DFT results

Q: What does PET-OMat-S (machine-learned potential) give for Cd₃Be₂Se₄Te in R3m, no. 160 (uniaxially strained by +2% along [0001])?
A: The energy difference ΔE with respect to the unstrained lattice is 2.626 meV atom⁻¹ and the uniaxial stress (tension positive) is 1.639 GPa.

Q: What does HSEsol give for Ti₄InN₂S in P6̄m2, no. 187?
A: The single-crystal elastic constant C33 is 336.9 GPa, the single-crystal elastic constant C44 is 131.1 GPa, the isotropic Poisson ratio (VRH) is 0.225, the speed of sound (longitudinal, polycrystalline) is 7.527 km/s, the transverse elastic wave velocity in the polycrystal is 4.482 km/s and the θD^el is 632.5 K.